(110) AgScSrSSe₂ surface [Cmcm, no. 63], 11.5-Å-thick slab by r²SCAN → surface energy γ 0.62 J/m2
(101̄1) Au₂Pt surface [P3̄m1, no. 164], 11.6-Å-thick slab by GGA-PBEsol → surface energy γ 1.59 J/m2